Computed values

Calculations on an In atom (bonded to 5 O; 3.11 Å from the defect) at an O vacancy (charge 0; the missing O was bonded to 3 In; nearest metals In at 1.7 Å, In at 2.1 Å, In at 2.5 Å, In at 3.1 Å and In at 3.1 Å) in amorphous 4:1:1 indium-gallium-zinc oxide with LAK on r²SCAN geometries (remark: such values missed their lab check, which had only other elements; a learned potential made the glass; it may ionize in a larger cell) yield a ¹¹⁵In quadrupole coupling C_Q (eQV_zz/h) of 298 MHz. Calculations on a B_{i} center in c-boron nitride (spin-polarized, total moment 0 μB at charge state +3 and 1 μB at charge state +2) with hybrid DFT (HSE06) (remark: one charge is never the lowest (negative U); such values missed their lab check) yield an energy released on relaxing charge state +3 from the equilibrium geometry of charge state +2 to its own of 2.19 eV. Calculations on the surface reaction HCOOH* → COOH* + H* over Ru(10-15) in the presence of 1.8 adsorbed acac groups per nm² (1.69 nm² cell, acac: acetylacetonate) with r²SCAN+rVV10//rev-vdW-DF2 (remark: the same calculation in rev-vdW-DF2 missed its lab check on clean surfaces' barriers; any barrier to entering the layer is left out; the saddle is mainly another motion than the bond's breaking) yield a transition-state energy referenced to the vapour-phase reactant of -1.61 eV. Calculations on the reaction Si-CH3 + HBr → Si-Br + CH4 of one molecule with one Si-CH3 bond in organosilicate glass (SiCOH) with CH3/Si = 1/3 (Si30C10O55H30 model) (attack at the Si of one SiO3C1 unit, 1.83 Å bond taken as typical, leaving C attached to 3 H and 1 Si at 109°, 111° and 112° to this bond) with rev-vdW-DF2 on r²SCAN+rVV10 geometries (remark: the same calculation in r2SCAN+rVV10 missed its lab check on reaction energies; the glass is a bond-switching model) yield a reaction energy ΔE (from the isolated molecule and bare glass, byproduct released as gas, negative if favorable) of -0.84 eV. With transition-state theory on HSE06-D3(BJ)//r²SCAN+rVV10, we obtain for the reaction O-BMe2* + NH3 → O-BMe(NH2)* + CH4 (co-reactant's ligand exchange; following O-H* + BMe3 → O-BMe2* + CH4; the grafted B is bonded to one O of the surface) on α-cristobalite SiO2(101) with a single-silanol density of 4.9 nm⁻² (1.63 nm² surface cell) (remark: r2SCAN+rVV10 missed its lab check on barriers) a decadic logarithm of the rate of passage over the barrier (s⁻¹ per empty site) starting from gas at 1 Torr and 100 °C of -9.2, a decadic logarithm of the rate of passage over the barrier (s⁻¹ per empty site) starting from gas at 1 Torr and 200 °C of -7.4, a decadic logarithm of the rate of passage over the barrier (s⁻¹ per empty site) starting from gas at 1 Torr and 300 °C of -6.3, a decadic logarithm of the rate of passage over the barrier (s⁻¹ per empty site) starting from gas at 1 Torr and 400 °C of -5.4, a log10 of the rate constant (s⁻¹) for reaction from the adsorbed state at 100 °C of -9.1 and a log10 of the rate constant (s⁻¹) for reaction from the adsorbed state at 200 °C of -4.8. With PBE0-D3(BJ)/SMD//B3LYP-D4, we obtain for the aqueous cleavage of the Si-N bond of Si(OH)2F-NHSiH3 (a cluster model of silicon nitride) by HO2⁻ (keeping its O-O bond) (3 further explicit waters, etchant at 1 mol/L, associative path) (remark: this method missed its lab check; the change with temperature is unreliable; ωB97M-V's Si-N barriers are far below those from measured etch rates) a log10 of the reaction rate per bond in 1/s from the Eyring equation at 80 °C with 1 M etchant of 5.8. Calculations on the reaction WH2Cp2* + O* → WH2(Cp)* + cyclo[CH(O)CHCHCHCH]* on W(110) with harmonic transition-state theory on rev-vdW-DF2 (remark: this method missed its lab check on barriers; an adsorbate's ring lies on the surface, and has nearly left its metal; the saddle is only one stage's, and another may be higher; a lower path, on which other bonds change too, may exist; DFT didn't follow the whole path) yield a log10 of the forward rate constant in site⁻¹ s⁻¹ at 200 °C and unit coverages of -11.7, a log10 of the forward rate constant in site⁻¹ s⁻¹ at 300 °C and unit coverages of -7.5 and a log10 of the forward rate constant in site⁻¹ s⁻¹ at 400 °C and unit coverages of -4.6. With ωB97X-D3(BJ), we obtain for the reactant complex of the gas-phase protolysis MoO2I2 + HN(CH3)2 → MoO2(N(CH3)2)I + HI (spin singlet) a distance between the Mo and I atoms whose bond is broken in the reaction of 2.70 Å, a Mayer bond order (MBO) of the Mo–I bond cleaved during the reaction of 0.96, a distance between the H and N atoms whose bond is broken in the reaction of 1.02 Å, a Mayer bond order (MBO) of the H–N bond cleaved during the reaction of 0.94, a distance between the Mo and N atoms that become bonded in the reaction of 2.29 Å and a Mayer bond index of the Mo-N bond that the reaction creates of 0.45.